First-principles data

r2SCAN+U gives Cr2F7 (Imma) a net magnetization of 0.22 μB/atom. r2SCAN+rVV10 predicts that C9Th (P-3m1, #164) has a net magnetization of 0.00 μB/atom. r2SCAN+U gives NiRhF7 (P-1) a volumetric mass density of 4.42 g/cm3, an energy above the convex hull of competing phases of 31 meV per atom and a density of states at the Fermi level of 0.23 per eV per atom. DD-r2SCANH with spin-orbit coupling predicts that Cl2HfN2Ti (P21/m, #11) has a calculated Eg of 2.46 eV.